According to PBEsol, GeSi3C3Sn (P3m1) has a formation energy of 0.33 eV per atom.